{"compound": "splitting of surface-bound HF into adsorbed fluorine and hydrogen atoms on Si-terminated tetragonal MoSi2(112)", "method": "optB88-vdW//rev-vdW-DF2", "remark": "the same calculation in rev-vdW-DF2 missed its lab check; the surface itself rearranges", "forward activation barrier from the adsorbed reactant [eV]": 0.38, "energy of the activated complex relative to the reactant in the gas phase [eV]": 0.10}
{"compound": "the reaction Mo(NH3)(CO)2* → Mo(NH2)(CO)2* + H* on Mo/N-terminated β-Mo2N(001)", "method": "optB88-vdW//rev-vdW-DF2", "remark": "the same calculation in rev-vdW-DF2 missed its lab check; the surface itself rearranges", "forward activation barrier from the adsorbed reactant [eV]": 1.05}
{"compound": "reaction Cu(hfac)(cod)* → Cu(CF3C(O)CC(CF3)O)(cod)* + H* on Cu(111)", "system": "cod: 1,5-cyclooctadiene, hfac: hexafluoroacetylacetonate", "method": "r²SCAN+rVV10//rev-vdW-DF2", "remark": "the same calculation in rev-vdW-DF2 missed its lab check; only an estimate, as no saddle converged", "forward activation barrier from the adsorbed reactant [eV]": 0.88, "energy of the activated complex relative to the reactant in the gas phase [eV]": -0.56}
{"compound": "RuO(OH)* dissociation into RuO* and OH* on Ru(10-11)", "method": "rev-vdW-DF2", "remark": "this method missed its lab check", "forward activation barrier from the adsorbed reactant [eV]": 0.67}
{"compound": "CHOH* ⟶ COH* + H* dissociation on the mixed Ru/Si-terminated (110) facet of RuSi (CsCl type)", "method": "rev-vdW-DF2", "remark": "this method missed its lab check", "forward activation barrier from the adsorbed reactant [eV]": 0.64}
{"compound": "the reaction Mo(acac)* → Mo(CH3C(O)CHC(CH2)O)* + H* on Mo(111)", "system": "acac: acetylacetonate", "method": "optB88-vdW//rev-vdW-DF2", "remark": "the same calculation in rev-vdW-DF2 missed its lab check", "forward activation barrier from the adsorbed reactant [eV]": 0.52}
{"compound": "elementary step Al(CH2CHCH2)(CH3)2* → Al(CH3)2* + CH2CHCH2* on CoAl(110) with mixed Al/Co termination", "method": "r²SCAN+rVV10//rev-vdW-DF2", "remark": "the same calculation in rev-vdW-DF2 missed its lab check; a bond is so stretched that an adsorbate may be little more than its pieces; only an estimate, as no saddle converged; the slab's lower magnetic state isn't used", "forward activation barrier from the adsorbed reactant [eV]": 0.09}
{"compound": "AlHCl(ads) → AlH(ads) + Cl(ads) on the Ir(111) surface", "method": "optB88-vdW//rev-vdW-DF2", "remark": "the same calculation in rev-vdW-DF2 missed its lab check; a bond is so stretched that an adsorbate may be little more than its pieces; the barrier may be far too high, as the path may not begin at the reactant's lowest pose", "forward activation barrier from the adsorbed reactant [eV]": 1.35}
{"compound": "decomposition of surface-bound SiH3N(CH3)2 to surface-bound N(CH3)2 and SiH3 on silicon-terminated C54-TiSi2(111)", "method": "r²SCAN+rVV10//rev-vdW-DF2", "remark": "the same calculation in rev-vdW-DF2 missed its lab check; only an estimate, as no saddle converged", "forward activation barrier from the adsorbed reactant [eV]": 0.40, "energy of the activated complex relative to the reactant in the gas phase [eV]": -0.70}
{"compound": "C2H5* → CH3CH* + H* on the Si-terminated CoSi2(111) surface", "method": "r²SCAN+rVV10//rev-vdW-DF2", "remark": "the same calculation in rev-vdW-DF2 missed its lab check", "forward activation barrier from the adsorbed reactant [eV]": 0.58}
{"compound": "the reaction CH3CH2C* → CH3CHC* + H* on Ni/Si-terminated NiSi(010) (axes b < a < c)", "method": "rev-vdW-DF2", "remark": "this method missed its lab check", "forward activation barrier from the adsorbed reactant [eV]": 0.57}
{"compound": "cyclo[C(CCH)CCHCHCH]_ads → cyclo[C(CC)CCHCHCH]_ads + H_ads at the Al/Ni-terminated NiAl(110) surface", "method": "RPBE//rev-vdW-DF2", "forward activation barrier from the adsorbed reactant [eV]": 1.11}
{"compound": "CCHCHCHCHO(ads) → CCHCHCHCO(ads) + H(ads) on the Rh(211) surface", "method": "r²SCAN+rVV10//rev-vdW-DF2", "remark": "the same calculation in rev-vdW-DF2 missed its lab check; the slab's lower magnetic state isn't used", "forward activation barrier from the adsorbed reactant [eV]": 0.58}
{"compound": "the reaction CH3CHCHC* → CH3CCHC* + H* on Co/Si-terminated CoSi(100)", "method": "r²SCAN+rVV10//rev-vdW-DF2", "remark": "the same calculation in rev-vdW-DF2 missed its lab check; the slab's lower magnetic state isn't used", "forward activation barrier from the adsorbed reactant [eV]": 0.73}
{"compound": "reaction CH3NC(CH2)NCH3* → CH3NCCH2* + CH3N* on Si-terminated IrSi(011) (axes b < a < c)", "method": "r²SCAN+rVV10//rev-vdW-DF2", "remark": "the same calculation in rev-vdW-DF2 missed its lab check", "forward activation barrier from the adsorbed reactant [eV]": 1.15}
{"compound": "surface dissociation step CH3CHCH* + * → CH2CHCH* + H* on Hf/N-terminated HfN(100)", "method": "rev-vdW-DF2", "remark": "this method missed its lab check; the program warned about an electronic state", "forward activation barrier from the adsorbed reactant [eV]": 1.17}